Simulation summary

crystal & symmetry & method & ħω_p,a [eV] & b-axis plasma frequency [eV] & plasma frequency along the c axis [eV] & maximum directional plasma frequency ω$_p$,max [eV] \\
\hline
KTaSe$_3$ & P6$_3$mc, no. 186 & r²SCAN+rVV10 & 0.89 & 0.89 & 0.72 & 0.89 \\
SbTeSe$_4$ & P2/m, no. 10 & r²SCAN+rVV10 & 2.76 & 2.60 & 2.59 & 2.79 \\
NiAs-type ScTe & P6$_3$/mmc, no. 194 & r²SCAN+rVV10 & 2.76 & 2.76 & 3.96 & 3.96 \\
Nb$_2$CAs MAX phase & - & r²SCAN+rVV10 & 4.85 & 4.85 & 5.82 & 5.82 \\